| Crystal | Symmetry | Case | Method | Density of states within about 0.2 eV of the Fermi level [states/eV per atom] | Energy relative to the unstrained cell [meV/atom] | Uniaxial stress, positive in tension [GPa] |
|---|---|---|---|---|---|---|
| cobalt tin hydride (CoSnH₃) | Cmcm | uniaxial [001] strain of -1.5% | PBE+D3(BJ) | 0.389 | 0.718 | -1.377 |